Computed values

Task: estimate the PBEsol ΔSCF on r2SCAN+rVV10 geometries result for a surface In atom (bonded to 3 As, and to N of the adsorbate; 0.2 Å below the adsorbate-free surface's top heavy atom) beside the adsorbed product of the step SiMe3(NMe2) → SiMe3* + NMe2* on bare InAs (110) substrate (coverage 0.64 per nm²) (remark: its lab check passed, but had no case like this; its calibration, in a metal, may not carry over; the product may have lower forms).
Answer: core-level In 3d5/2 binding energy (from the vacuum level of the adsorbate-free surface, calibrated to one measured line) 448.59 eV